First-principles data

Si, vacancy-assisted diffusion of substitutional tin on silicon sites, q=-1, unpaired electrons: 1 / r2SCAN meta-GGA (remark: this method missed its lab check) / energy barrier for migration in three dimensions 1.46 eV
SrSbS₂F (P1̄, #2), tin substitutional on antimony, site multiplicity 2, Wyckoff letter i, coordinates 0.27, 0.6, 0.63 / r2SCAN+rVV10 with HSE06 band edges / (−/0) charge transition level above the VBM 1.17 eV / (−/0) charge transition level below the CBM 0.89 eV
AuSO₄ (P1̄, #2) / r2SCAN+rVV10 / repeat distance per layer in the bulk 4.31 angstrom / minimum interatomic separation between neighbouring layers 2.89 angstrom
ordered MoSe₁.₅S₀.₅ (P3m1, #156), molybdenum vacancy, 1b position, (x, y, z) = (1/3, 2/3, 0.49), growth chemical potentials giving the defect its lowest E_form / r2SCAN+rVV10 with HSE06 band edges / formation energy for EF in the middle of the band gap 3.55 eV
V₄Co₅Sb₅ (I4̄, #82), (110) slab, Co-terminated, with VSb beneath, from the bulk band edges / HSE06 hybrid DFT / IP 4.97 eV
Y₃ONS₂ (C2/m, #12), sulfur-on-oxygen antisite defect / r2SCAN with HSE06 band edges / PL FWHM (300 K, electron capture, initial charge +1) 0.40 eV
corundum-type V₂O₃ (R3̄c, #167), (011̄2) slab, O-terminated, with V beneath / r2SCAN meta-GGA / directionally averaged tensile surface stress 0.4 N/m
YIn₃S₆ (P2₁/m, #11), sulfur vacancy, crystallographic site 2e, x/a = 0.1, y/b = 0.25, z/c = 0.45 / r2SCAN with HSE06 band edges (remark: further charges may be stable) / (0/2+) charge transition level above the VBM 1.24 eV / (0/2+) charge transition level below the CBM 0.74 eV
ThNi2Si2 (I4/mmm), (101) surface, ending in Si over Ni / r2SCAN meta-GGA / γ_surf 1.81 J/m2
PuRh₂ (Fd3̄m, #227), (110) slab, PuRh-terminated, with Rh beneath and, on the other side, Rh-terminated, with PuRh beneath / r2SCAN meta-GGA / average surface formation energy 1.84 J/m2 / azimuthally averaged mean surface stress (tensile > 0) 1.7 N/m
AgMg₂AlTe₄ (I4̄2m, #121), (001) slab, terminated by a half layer of Mg, with 2 Te beneath / r2SCAN+rVV10 / vertical relaxation of surface magnesium (negative towards the centre of the slab) -2.42 angstrom
Dy₃Fe₂Si₃ (Cmcm, #63), (021) slab, Si-terminated, with Dy beneath / r2SCAN meta-GGA / work function Φ 3.52 eV
BaZnO2 (P3121), Al on Zn's site / HSE06 hybrid DFT / (0/+) charge transition level above the VBM 3.91 eV / (0/+) charge transition level below the CBM 0.03 eV
diamond-cubic Ge (Fd-3m), C on Ge's site next to Sb on Ge's site / HSE06 hybrid DFT / spin magnetic moment in the +1 charge state 0 μ_B
La2Zr2O7 (C2/m), O vacancy, site 2c at 0 0 0.5 / r2SCAN with HSE06 band edges / full width at half maximum of the emission band at 300 K for hole capture at charge +1 0.64 eV
Ho(TeO3)Cl (Pnma), (001) surface, ending in Cl over O / r2SCAN meta-GGA (remark: 4f levels left out) / occupied surface-state level above the bulk VBM 0.99 eV / energy of the lowest unoccupied surface state below the CBM 0.23 eV / directionally averaged tensile surface stress 1.5 N/m
Sr3ZnCoO6 (C2/c), (100) surface, ending in O over Sr, from the bulk band edges / r2SCAN+U / IP 5.40 eV
TaMoN (P4/nmm), dilute Ba solute / r2SCAN meta-GGA (remark: it replaces Ta) / solution energy at the solubility limit 5.44 eV / volume difference relative to the pure host 15.0 Å³ per solute atom
Cd₂GeSiP₄ (I4̄, #82), antimony substitutional on germanium / r2SCAN with HSE06 band edges / full width at half maximum of the emission band at 300 K for hole capture at charge 0 0.29 eV
Rb₂PtCl₆ (Fm3̄m, #225), native platinum interstitial / r2SCAN+rVV10 with HSE06 band edges (remark: further charges may be stable) / PL FWHM (300 K, electron capture, initial charge +2) 0.37 eV
InOF (Fddd, #70), (011) slab, terminated by a half layer of F, with O beneath, from the bulk band edges / HSE06 hybrid DFT / IP 7.86 eV
HoPt2Si (Pnma), (010) surface, ending in half a plane of Pt over HoSi / r2SCAN meta-GGA / work function Φ 3.95 eV
CaAlTaO5 (C2/c), (110) surface, ending in O over Ca / r2SCAN meta-GGA / γ_surf 1.14 J/m2
TiVN₂ (P4/mmm, #123), (100) slab, terminated by a half layer of VN, with TiN beneath / r2SCAN meta-GGA / site-projected magnetic moment of the outermost V atoms 0.67 μ_B
Sr₅Si₃ (I4/mcm, #140), (001) slab, terminated by a half layer of Si, with 2 Sr beneath / r2SCAN meta-GGA / γ_surf 0.76 J/m2
Mo₃Te₄ (R3̄, #148), (101̄1) slab, Te-terminated, with Te and Mo beneath / r2SCAN meta-GGA / γ_surf 0.27 J/m2
Cu₂InAlSe₄ (I4̄2m, #121), copper vacancy, under the most favorable growth conditions for the defect / r2SCAN with HSE06 band edges / formation energy for EF in the middle of the band gap -0.03 eV
Li₇TaO₆ (R3, #146), erbium substitutional on lithium, position 3a, x/a = 0, y/b = 0, z/c = 0 / r2SCAN with HSE06 band edges (remark: further charges may be stable) / number of unpaired non-4f electrons (q = +2) 0.00 / number of unpaired non-4f electrons (q = +1) 1 / number of unpaired non-4f electrons (q = 0) 2
4H-SiC (P63mc), F on C's site next to interstitial N / HSE06 hybrid DFT (remark: F_C–N_i(+2) can rearrange into a lower defect; F_C–N_i can rearrange into a lower defect; N_i can rearrange into a lower defect) / pairing energy (energy released on pairing) for EF at the VBM 0.86 eV
KNaS (Pnma, #62), sodium vacancy / r2SCAN with HSE06 band edges (remark: further charges may be stable) / (−/0) charge transition level above the VBM 1.01 eV / (−/0) charge transition level below the CBM 2.61 eV
orthorhombic GeS₂, neutral sulfur vacancy, 16b lattice site, (x, y, z) = (0.09, 0.27, 0.41), S-rich chemical potential limit / r2SCAN+rVV10 / formation energy without structural relaxation 2.26 eV / change in net magnetic moment 0.0 μ_B
Cs₃Tb₂DyS₆ (C2/m, #12), terbium-on-cesium antisite defect, Wyckoff site 4g, x = 0, y = 0.33, z = 0 / HSE06 hybrid DFT (remark: further charges may be stable; 4f levels left out) / (+/2+) charge transition level above the VBM 2.58 eV / (+/2+) charge transition level below the CBM 0.41 eV